Computed values

r²SCANh run on half-Heusler hafnium nickel stannide finished: net spin moment = 0.00 Bohr magnetons per atom
DFT (r2SCAN) run on Fe8Ni [C2/m], (310) surface finished: surface formation energy = 2.61 J/m^2
r²SCAN+rVV10 run on ZrAu2 [I4/mmm] (remark: the magnetic order is undecided) finished: net spin moment = 0.00 Bohr magnetons per atom
HSE06, as a correction to r²SCAN+U+rVV10 run on NiSO4 [Cmcm], (112) surface finished: ionization energy I from DFT-HSE06 = 9.07 eV, electron affinity χ calculated with HSE06 = 4.00 eV
G0W0@r²SCAN (with r²SCAN's spin-orbit coupling added) run on tetragonal TiCdLi2O4 [No. 91] finished: calculated minimum direct band gap (G0W0+SOC) = 4.89 eV, calculated difference between the direct and fundamental band gaps (G0W0+SOC) = 0.18 eV
r²SCAN+rVV10 run on Pt2Mo-type Ni2Mo [No. 71] finished: net spin moment = 0.00 Bohr magnetons per atom
RPBE run on monoclinic Nb2S3 [No. 11], (10-1) surface plane finished: E_ads(O) from RPBE = 0.23 eV, RPBE-calculated adsorption energy E_ads for CO = -0.67 eV, RPBE ΔΔE_ads (O − CO) = 0.90 eV
HSE06 with spin-orbit coupling run on cubic cadmium(II) selenide [No. 216] finished: SOC-included electronic gap at the HSE06 level = 1.45 eV, signed inversion gap at the HSE06 level (positive if normal, negative if inverted) = 1.45 eV
r²SCAN+rVV10 run on tetragonal lanthanum silver oxysulfide [No. 129] finished: G = 41 GPa, Young's modulus of elasticity = 105 GPa
r²SCAN+rVV10 run on orthorhombic Bi3Pd2Ca3 [No. 63] finished: mean formation energy of a set of vacancies = 1.00 eV
hybrid DFT (HSE06) run on Al3BN4 [Cm] finished: calculated bandgap energy = 5.31 eV
DFT (r2SCAN) run on AsN9 [P21/c] finished: atomic volume = 14.8 Å^3/atom
NEVPT2 run on sinhalite (AlMgBO4) finished: Ni(II) ³T2 crystal-field band energy = 0.979 eV, ³T1(F) crystal-field transition energy of divalent nickel = 1.67 eV, E(³T_1(P)) of Ni²⁺ = 3.29 eV
DFT (r2SCAN) run on thortveitite-type Ca2As2O7 [C2/m], (110) surface finished: surface formation energy = 0.66 J/m^2
DFT (r2SCAN) run on tetragonal In2AgZr [No. 123] finished: fully quasi-harmonic mean linear thermal expansivity at T = 300 K computed with r2SCAN = 15.1 ppm/K, proportion of the positive part of the thermal expansion coefficient α at 300 K cancelled by phonons with Grüneisen parameter γ < 0, from the r2SCAN functional = 0.00 %
DFT (r2SCAN) run on monoclinic Zr4HfC4 [No. 12], (101) surface plane, slab: large finished: F adsorption energy (r2SCAN) = -2.766 eV
DFT (r2SCAN) run on CuAl5 [P4/mmm] finished: bulk modulus = 103 GPa
r²SCAN+rVV10 run on rhombohedral Al4CdP4Se [No. 160], (11-20) surface plane finished: ionization potential = 5.85 eV
DFT (r2SCAN) run on Zr2AuIn [P4/mmm] finished: mean formation energy of a set of vacancies = 1.68 eV
DFT-PBEsol run on triclinic Bi4Zn3Sb2 [No. 2], (010) surface plane finished: surface formation energy = 0.35 J/m^2
DFT (r2SCAN) run on hexagonal AlAcSr [No. 194] finished: bulk modulus = 32 GPa
r²SCAN+rVV10 run on orthorhombic Sn2InNa [No. 19] finished: theoretical density = 5.27 g/cc, decomposition energy ΔE_d (compound minus competing phases) = 7 meV per atom, cohesive energy (E_coh) = 2.87 eV atom⁻¹
DFT (r2SCAN) run on tetragonal In4LaBa3 [No. 123], (104) surface plane finished: electron work function = 2.93 eV
DFT (r2SCAN) run on Rb2ZnTe2 [Ibam] finished: atomic volume = 39.1 Å^3/atom